Calculated properties

| compound | system | method | remark | result |
|---|---|---|---|---|
| reactant complex of the gas-phase protolysis Mo((CH3)3CN)2(N(CH3)2)2 + HCOOH → Mo((CH3)3CN)2(N(CH3)2)(HCOO) + HN(CH3)2 | singlet | ωB97X-D3(BJ) | - | ΔS(298 K, 1 bar) relative to separated reactants -180.2 J/(mol K); Hirshfeld charge of the first reactant fragment 0.12 e |
| amorphous indium gallium zinc oxide with an atomic ratio of In:Ga:Zn = 2:1:2 | O atom (bonded to 1 In and 3 Zn at 1.91 to 2.06 Å), defect-free, quenched sample 6 | r2SCAN with semicore states | such values missed their lab check; a learned potential made the glass | oxygen-17 quadrupolar coupling C_Q 2.85 MHz |